Calculated properties

Within r2SCAN+rVV10, the (001) facet of Ta3O4F7 (space group C2/m, #12) is found to have a surface energy σ of 0.10 J/m².

The (110) facet of Li2PdSb (space group Fm-3m, #225) was studied in r2SCAN meta-GGA, where its surface energy σ equals 0.56 J/m².

The (010) surface of Rb3Au7 (space group Cmmm) was studied in DFT (PBE), where its surface energy σ equals 0.37 J/m².

The (110) facet of BaRu4B4 (space group P4_2/n, #86) (alternative slab cut) was studied in DFT (PBE), where its surface energy σ equals 1.46 J/m².

The (100) facet of Zr7N8 (space group Fm-3m, #225) was studied in r2SCAN+rVV10, where its surface energy σ equals 1.70 J/m².

Within DFT (PBE), the (001) facet of Th2CN (space group I4_1/amd, #141) is found to have a surface energy σ of 0.92 J/m².

Within r2SCAN meta-GGA, the (102) facet of LaPt2Si2 (space group P4/nmm, #129) is found to have a surface energy σ of 1.38 J/m².

The (101) facet of RbPd2S2 (space group I4/mmm, #139) was studied in r2SCAN meta-GGA, where its surface energy σ equals 0.06 J/m².

Within r2SCAN meta-GGA, the (101) surface of Th2Ge (space group I4/mcm) is found to have a surface energy σ of 1.36 J/m².

Within r2SCAN+rVV10, the (011) facet of LiBa2LuSi2 (space group Pmc2_1, #26) (remark: may be polar) is found to have a surface energy σ of 0.71 J/m².

Within DFT (PBE), the (211) facet of Th2Au (space group I4/mcm, #140) is found to have a surface energy σ of 1.07 J/m².

Within r2SCAN+rVV10, the (100) facet of chalcopyrite copper aluminum ditelluride is found to have a surface energy σ of 0.62 J/m².